First-principles data

At the DFT (r2SCAN) level, the lithium chromium nitride LiCrN$_{2}$ (space group No. 33) shows a formation energy from the elements of -0.60 eV/atom.

At the DFT (r2SCAN) level, YSc$_{2}$Al$_{3}$ intermetallic (space group No. 123) shows an average Bader charge of Y of 1.30 e, an average Bader charge of Sc of 1.29 e and an average Bader charge of Al of -1.29 e.

According to DFT (r2SCAN), Pd$_{2}$CuZn intermetallic (space group No. 225) has an orbital-resolved DOS at E$_{F}$ for Pd 4d (eV⁻¹ per Pd atom) of 0.081, an orbital-resolved DOS at E$_{F}$ for Cu 3d (eV⁻¹ per Cu atom) of 0.095 and an orbital-resolved DOS at E$_{F}$ for Zn 3d (eV⁻¹ per Zn atom) of 0.006.

According to r²SCAN+rVV10, the mercury hafnium chloride HgHfCl$_{6}$ (space group No. 148) has a minimum hafnium–chlorine bond distance d$_{min}$ of 2.45 angstrom and a minimum mercury–chlorine bond distance d$_{min}$ of 2.67 angstrom.